CsZnSb₂ in #14 was studied in HSE06 hybrid DFT, where its calculated VBM–CBM gap equals 1.08 eV.